Simulation summary

| crystal | case | functional | remark | surface stress component parallel to the 5.81 Å lattice vector (positive = tensile) [N/m] | diagonal component of the surface stress tensor perpendicular to the 5.81 Å lattice vector (tension taken as positive) [N/m] | surface shear stress magnitude along the 5.81 Å cell vector [N/m] |
|---|---|---|---|---|---|---|
| free-standing θ-Al₂O₃(100) slab (C2/m) with 6 cation layers | Miller indices referred to a 11.8 × 2.9 × 5.6 Å cell, 2×1 surface cell, 1 NH₃ adsorbed per 33 Å² cell on each surface | r2SCAN+rVV10 | not checked against measurements | 2.51 | 2.10 | 0.00 |